Formula, Symmetry, Case, Method, Remark, Result
GePb2Si2C4Sn, P1, -1% uniaxial strain along [001], HSE06, -, longest center-to-vertex distance in the Sn coordination polyhedron 2.262 Å; average Poisson strain 0.214 %
BaAg2SnS4, I222, -1.2% [010] uniaxial strain, HSE06, -, longest center-to-vertex distance in the Sn coordination polyhedron 2.396 Å; average Poisson strain 0.368 %
CoAu2CuSn2, Immm, -1.5% [100] uniaxial strain, PBEsol, not the ground state, longest center-to-vertex distance in the Sn coordination polyhedron 2.845 Å; average Poisson strain 0.561 %
SnSi7, Cm, +0.8% biaxial strain in the (001) plane, HSE06, -, longest center-to-vertex distance in the Sn coordination polyhedron 2.589 Å; out-of-plane strain ε_⊥ for the (001) orientation -0.490 %